Calculated properties

rev-vdW-DF2 predicts that the reaction chd* → cyclo[CH2CHCHCHCHCH]* + H* on Ir(111) precovered with 1.9 hfac per nm² (1.61 nm² cell, chd: 1,3-cyclohexadiene, hfac: hexafluoroacetylacetonate) has a TS C···H distance (bond cleavage) of 1.53 Å, an imaginary frequency of the transition state (magnitude, rigid slab) of 726 cm-1, a net adsorbate charge at the transition state from Bader analysis of 0.14 e and a ΔZPE‡ (forward) of -0.11 eV.
rev-vdW-DF2 gives the reaction Rh(MeCp)(chd)* → Rh(cyclo[C(CH2)CHCHCHCH])(chd)* + H* on Rh(111) precovered with 5.7 NH per nm² (1.57 nm² cell, chd: 1,3-cyclohexadiene) (remark: the barrier may be far too high, as the path may not begin at the reactant's lowest pose) a TS C···H distance (bond cleavage) of 1.42 Å, an imaginary frequency of the transition state (magnitude, rigid slab) of 836 cm-1, a net adsorbate charge at the transition state from Bader analysis of -0.02 e and a ΔZPE‡ (forward) of -0.21 eV.
rev-vdW-DF2 gives CH$_3$CH$_2$I* → CH$_2$CH$_2$I* + H* on acac-precovered Ru(0001) (2.5 acac/nm²) (1.59 nm² cell, acac: acetylacetonate) (remark: the barrier may be too high, as the path starts above the reactants' lowest state) a TS C···H distance (bond cleavage) of 1.57 Å, an imaginary frequency of the transition state (magnitude, rigid slab) of 908 cm-1, a net adsorbate charge at the transition state from Bader analysis of 0.01 e and a ΔZPE‡ (forward) of -0.15 eV.
rev-vdW-DF2 gives the reaction Ni(dmap)2* → Ni(CH3N(CH3)CH2C(CH3)O)(dmap)* + H* on Ni/Si-terminated NiSi(111) (dmap: 1-dimethylamino-2-propoxide) a TS C···H distance (bond cleavage) of 1.62 Å, an imaginary frequency of the transition state (magnitude, rigid slab) of 766 cm-1 and a net adsorbate charge at the transition state from Bader analysis of -1.91 e.